| crystal | symmetry | case | theory | remark | result | measured |
|---|---|---|---|---|---|---|
| rock-salt hafnium monocarbide | - | - | PBEsol | - | formation energy from the elements -1.01 eV/atom | formation enthalpy -55 kcal/mol (cubic face-centered) |
| Ag2 Al1 Ti1 | P4mm, No. 99 | lattice fixed to that of TiCu₂Al | PBEsol | - | intrinsic resistivity at 300 K 15.4 μΩ cm | - |
| Mo1 Nb1 Si4 | Cmmm, No. 65 | - | LDA | - | cell volume per atom 13.8 A^3/atom | - |
| YGa2 | P6/mmm | +2.4% biaxial strain in the (0001) plane | PET-OMAD-S (machine-learned potential) | - | min. optical phonon freq. at Γ (imag. as negative) -35.34 cm-1 | - |
| RuCu | P-6m2 | - | PBEsol | - | unit cell dimension a 2.607 Å; c 4.291 Å; density 10.82 g/cm3; nearest-neighbor distance averaged over all atoms 2.607 Å | - |
| Al1 Ru1 Ta2 | I4/mmm, No. 139 | - | BLYP | - | calculated energy band gap 0.00 eV | - |
| Ag1 Ni1 Ru2 | P4/mmm, No. 123 | - | LDA | - | calculated energy band gap 0.00 eV | - |
| Cd1 Ge1 Sc1 | P6₃mc, No. 186 | - | PBEsol | - | cell volume per atom 19.1 A^3/atom | - |
| matlockite-type SrFBr | - | - | PET-OMAD-S (machine-learned potential) | without LO-TO splitting | top zone-centre optical mode 282 cm-1 | - |
| Pt1 Rh1 Ti2 | P4/mmm, No. 123 | lattice fixed to that of RhPtAl₂ | PBEsol | - | calculated energy band gap 0.00 eV | - |
| diamond cubic silicon | Fd3̄m, No. 227 | - | GW (G0W0 from PBE) | - | calculated minimum direct band gap 3.181 eV | smallest direct gap 3.4 eV (300 K) |
| N3 Nb1 Ta2 | P6̄m2, No. 187 | - | PET-MAD-S 1.6 (machine-learned potential) | - | Voigt–Reuss–Hill shear modulus 220.9 GPa; Young's modulus (Voigt–Reuss–Hill average) 523.0 GPa; C11 548.4 GPa; C12 144.8 GPa; C13 95.32 GPa; C33 723.5 GPa | - |